We ran DFT (r2SCAN) on Ba2In2O5 (space group Ima2) (+2.4% uniaxial strain along [100], other dimensions held) and found that its mean distance to the nearest neighbour is 2.230 Å, its shortest distance from In to its first shell of neighbours is 2.062 Å and its longest distance from In to its first shell of neighbours is 2.379 Å.
When Ir2O6Sr (space group P-31m, trigonal) (shear strain of +5.4% between the [11-20] and [1-100] directions) is calculated with DFT-PBEsol, the mean distance to the nearest neighbour is 2.004 Å, the shortest distance from Ir to its first shell of neighbours is 1.939 Å and the longest distance from Ir to its first shell of neighbours is 1.961 Å.
When ScZn2 (space group Imma) (on the lattice of TmZn2) is calculated with DFT-PBEsol, the mean distance to the nearest neighbour is 2.682 Å and the mean distance from the Sc site to its 16 nearest neighbours is 3.249 Å.
When CaF6InV (space group P312, trigonal) (uniaxial [0001] strain of -2.25%, laterally clamped) is calculated with hybrid DFT (HSE06), the mean distance to the nearest neighbour is 2.075 Å, the shortest distance from Ca to its first shell of neighbours is 2.265 Å and the longest distance from Ca to its first shell of neighbours is 2.265 Å.
When Ti4TaRh3 (space group P4/mmm) (on the lattice of Ti4TaCu3) is calculated with DFT (r2SCAN), the mean distance to the nearest neighbour is 2.693 Å and the mean distance from the Rh site to its 12 nearest neighbours is 2.728 Å.
When NbRu3Si4 (space group R3, rhombohedral) (cell parameters taken from NbCo3Si4) is calculated with DFT (r2SCAN), the mean distance to the nearest neighbour is 2.342 Å and the mean distance from the Ru site to its 13 nearest neighbours is 2.633 Å.
When As2YZr (space group R-3m, rhombohedral) (cell parameters taken from YZrP2) is calculated with DFT (r2SCAN), the mean distance to the nearest neighbour is 2.712 Å and the mean distance from the As site to its 6 nearest neighbours is 2.735 Å.
When RuTi3 (space group Immm, orthorhombic) (cell parameters taken from Zr3Ru) is calculated with DFT (r2SCAN), the mean distance to the nearest neighbour is 2.748 Å and the mean distance from the Ti site to its first shell of neighbours is 3.133 Å.